Calculated properties

InNbZr2 [P4/mmm] by DFT-PBEsol => electrical resistivity at 300 K 43.1 μΩ cm
HfPtSi [P63mc] by DFT-r2SCAN (remark: doubtful) => electrical resistivity at 300 K 64.2 μΩ cm